Computed values

Crystal	Case	Theory	Remark	Result
O dangling bond (backed by one Si) with added F near the interface of SiO2 on Si(001) (model 3)	5.4 Å into the amorphous SiO2 from interface 1	r²SCAN	one site in one model; one charge is only metastable; a lower structure may be missing; the passivant doesn't stay bonded at the defect; the defect moves or rebonds away from this site; the same calculation in HSE06 missed its lab check	0/-1 trap level above the silicon valence band edge -0.98 eV; -1/-2 trap level above the silicon valence band edge 1.17 eV
interstitial H near the interface of Si3N4 on Si(001)	0.4 Å into the amorphous Si3N4 from interface 1, bonded to 1 N at charge +1, bonded to 1 Si at charge -1	r²SCAN	one site in one model; one charge is only metastable; its rebonding leaves an atom further out short of a bond; its depth differs with its charge; the same calculation in HSE06 missed its lab check	+1/0 trap level above the silicon valence band edge 1.26 eV
O vacancy with added H near the interface of HfO₂/SiO₂ on Si(001)	0.1 Å into the amorphous SiO2 from interface 1, the upper (001) face of Si against SiO2	TASK	one site in one model; the same calculation in HSE06 missed its lab check	+1/-1 trap level above the silicon valence band edge 0.62 eV